DFT results

Task: estimate the DFT (PBEsol) result for a neutral missing Se atom (VSe) (site 1 of 3) in BaAg2GeSSe3 in P1 (32-atom cell, from the pure elements).
Answer: formation energy 1.53 eV